* trigonal MgLaNi₂P₂ (space group P3̄m1, no. 164), (112̄0) surface, film thickness 5.9 Å: r²SCAN mean density of states in a window of roughly ±0.2 eV centred on E_F 0.510 states/eV per atom
* monoclinic PtAu₃ (space group C2/m, no. 12), V_Pt⁰, Pt-rich case, periodic cell with 32 atoms: HSE (remark: doubtful: it includes the strain energy of another functional's geometry) E_f 0.71 eV
* monoclinic Sc₂Ti₂Ni₈AlGa₃ (space group Cm, no. 8): GGA-PBEsol mean density of states in a window of roughly ±0.4 eV centred on E_F 0.699 states/eV per atom, alloy formation enthalpy from the P6̄m2 parent compounds ScTiNi₄Al₂ and ScTiNi₄Ga₂ -0.344 meV per atom
* tetragonal TaTi₅Fe₂ (space group P4̄m2, no. 115): r2SCAN+rVV10 mean density of states in a window of roughly ±0.4 eV centred on E_F 1.318 states/eV per atom
* HfFeP (space group Pnma), (100) surface, 9.3 Å film: MS-PBEl mean density of states in a window of roughly ±0.2 eV centred on E_F 0.562 states/eV per atom
* La6InSn2 (space group P-62m), (10-10) surface, 7.5 Å film: GGA-PBEsol E_vac − E_F 2.97 eV
* cubic GaB₃N₄ (space group P4̄3m, no. 215): GGA-PBEsol calculated Vickers hardness (empirical relation) 35.95 GPa, aggregate compressional wave velocity V_P 11.73 km/s, polycrystalline transverse sound velocity 7.192 km/s, θ_D from elastic constants 1228 K
* tetragonal CoNi₂Ir (space group P4/mmm, no. 123): r²SCAN (remark: doubtful: the cell and its end members may not have kept one structure) alloy formation enthalpy from the Pm3̄m parent compounds CoIr₃ and CoNi₃ -62.50 meV per atom
* trigonal ordered PdSe₀.₇₅S₁.₂₅ (space group P3m1, no. 156): r2SCAN+D3(BJ) computed band gap 0.00 eV
* ZrAuGa, thin (112̄0)-oriented layer, ~9 Å thick, outermost Au replaced by Ag: HSE mean density of states in a window of roughly ±0.2 eV centred on E_F 0.620 states/eV per atom
* Rh3Cu4 (space group I4/mmm): GGA-PBEsol volume 12.4 Å^3/atom
* MnAu3 (space group P63/mmc), (0001) surface, 9.4 Å film: GGA-PBEsol (remark: not the ground state; doubtful) mean density of states in a window of roughly ±0.2 eV centred on E_F 0.575 states/eV per atom, degree of spin polarisation around E_F -24.67 %
* tetragonal CoNiCu (space group P4/nmm, no. 129), (100) surface, film thickness 3.7 Å: GGA-PBEsol E_vac − E_F 4.52 eV
* orthorhombic Y₂SbO₂ (space group Fmmm, no. 69): r²SCAN mean density of states in a window of roughly ±0.4 eV centred on E_F 0.147 states/eV per atom
* hexagonal Mg₂Cu₃P (space group P6₃/mmc, no. 194): r2SCAN+D3(BJ) mean density of states in a window of roughly ±0.4 eV centred on E_F 0.191 states/eV per atom
* Ti2Pd2GaSb (space group I-42d), (110) surface, 8.5 Å film: N12 E_vac − E_F 3.76 eV
* Pb2SnS3 (space group Pmmn), (110) surface, 11.7 Å film: r²SCAN specific surface energy 0.20 J m⁻²
* monoclinic AgGa₂S₃I (space group Cm, no. 8), N_S (next to 2 Ag and 2 Ga), 1/15 substitution: HSE cell parameter a 12.78 Å, cell parameter along the b axis 3.734 Å, c 7.208 Å, average of the 4 shortest interatomic distances from the doping site 2.087 Å, ΔV_atom/V_atom -3.187 %
* Rb₂AuCuTe₂, thin (100)-oriented layer, roughly 8 angstroms thick, using the ordered phase's crystallographic axes: PBEsol+SOC electron affinity 2.28 eV
* rhombohedral Fr₃Cu₃Sb₂ (space group R3̄m, no. 166): r2SCAN+SOC heat of formation -0.24 eV atom⁻¹
* CdZn4SSe4 (space group I-4m2): GGA-PBEsol θ_D from elastic constants 260.7 K
* wurtz-kesterite Li₂ZnGeSe₄, Pb_Li (site 1 of 2), 1/8 substitution: r²SCAN cell parameter a 6.615 Å, cell parameter along the b axis 6.902 Å, c 10.76 Å, average of the 4 shortest interatomic distances from the doping site 2.947 Å, ΔV_atom/V_atom 3.778 %
* monoclinic MgV₂O₆ (space group C2/m, no. 12), Ti_V, 1/12 substitution: r²SCAN total spin moment per cell 0.996 μB, maximum atom-resolved spin moment 0.479 μB
* rhombohedral Ba₂LaTaO₆ (space group R3̄, no. 148), Eu_La, 1/4 substitution: PBEsol+SOC computed largest spacing between adjacent energy levels near the Fermi level 2.484 eV, computed highest occupied to lowest unoccupied eigenvalue gap 0.000 eV